Simulation summary

At the r²SCAN level, a Zn atom (bonded to 4 O; 3.84 Å from the defect) at interstitial H (charge -1; as H on metal; nearest metals Zn at 1.5 Å, Zn at 1.9 Å, Zn at 2.3 Å, In at 2.7 Å and Zn at 3.3 Å) in amorphous In-Ga-Zn oxide (In:Ga:Zn = 2:1:2) (remark: not checked against measurements; a learned potential made the glass; usually not the lowest form at this charge; includes a lasting rearrangement of the glass; without the cell's charged background, about 0.2 eV higher per unit of positive charge; with the core hole its sign may differ) shows an initial-state Zn 1s binding-energy shift (relative to its element's mean in the defect-free film) of -0.20 eV and an initial-state Zn 1s binding-energy shift (relative to the same atom without the defect) of -0.31 eV.
According to r²SCAN+rVV10, the reaction Hf(NMe2)4 → C8H23HfN4* + H* (by C-H scission; Hf(NMe2)4 = tetrakis(dimethylamido)hafnium) at a full inhibitor layer of acetic acid (bound by AcOH → C2H3O2* + ½ H2; 6.7 per nm²) on clean Cu(111) (cell footprint 1.48 nm²) (remark: not checked against measurements; the inhibitors move aside, over an unknown barrier) has a transition-state energy (relative to the separated reactants) of 0.48 eV, an activation barrier (from the adsorbed state) of 1.06 eV and a reaction energy (from the separated reactants to the adsorbed products) of -0.37 eV.
According to one-shot HSE06 on r²SCAN+rVV10 orbitals and geometries, a T-phase (P42/nmc) HfO2 (101) film with 5 layers of metal ions and vacuum on both sides (orientation given for a 3.6 × 3.6 × 5.2 Å bulk cell, each surface carrying 1 adsorbed NH3 per 45 Å²) (remark: not checked against measurements; it may have no barrier to the lower form; only metastable) has a surface energy (mean of both faces, relative to the crystal and free NH3 at 0 K) of 0.8 J/m², an energy relative to the bulk monoclinic (P21/c) phase and free NH3 at 0 K of 369.2 meV per cation and an energy change from the bare film (per NH3 taken up, negative if favorable) of -1.218 eV.
According to PBEsol on r²SCAN geometries, shear displacement of 1/3[2-1-10] across the (01-10) slip plane in TiSi2 (titanium disilicide) (space group P6_222, No. 180) (slip between atomic layers separated by 0.66 Å) (remark: not checked against measurements) has a unstable stacking fault energy (relaxed only along the normal) of 2320 mJ/m².
At the a mean-field microkinetic model on rev-vdW-DF2 (worse than guessing on published processes) level, the Rh(Me-amd)(CO)2/H2O process for thermal Rh ALD on Rh(111) (doses: 10 Pa for 2 s then 100 Pa for 10 s, with 5 s purges, Me-amd: N,N'-dimethylacetamidinate) (remark: this model missed its lab check; the model has no sink for the precursor's carbon, so any that stays limits growth; self-limited growth, with solid C favoured) shows a net Rh growth per cycle (300 °C) of 4.2 atoms/nm².
According to r²SCAN+rVV10, the reaction Zn(HCOO)2* → Zn vacancy + Zn(HCOO)2(g) at a top Zn atom (originally bonded to 4 F and 1 O) on fluorinated wurtzite ZnO(10-10), with 11.9 F per nm² (1.34 nm² cell) (remark: not checked against measurements; the surface is metastable, as it has a lower form) has a desorption energy of the etch product of 3.14 eV.
At the r²SCAN-D4//ωB97X-D3(BJ) level, the ScCl2 + SiH3Cl abstraction channel of the gas-phase ScCl3 + SiH3 reaction (remark: the same calculation in ωB97M-V missed its lab check on transition metals' reaction enthalpies) shows a reaction enthalpy at 298 K of 66.6 kJ/mol.
At the a mean-field microkinetic model on optB88-vdW//rev-vdW-DF2 (worse than guessing on published processes) level, CoCl2/SiH3CH3 thermal ALD of CoSi2 (CoCl2 dosed first) on Si-terminated CoSi2(111) (doses: 10 Pa for 2 s then 100 Pa for 10 s, with 5 s purges) (remark: this model missed its lab check; growth from the precursor alone may be false; some by-products' volatility is assumed; saturation is unsure, as dense layers rebuild the surface; self-limited growth, off the film's composition, with solid C favoured) shows a net Co growth per cycle (200 °C) of 0.81 atoms/nm² and a net Si growth per cycle (200 °C) of 0.24 atoms/nm².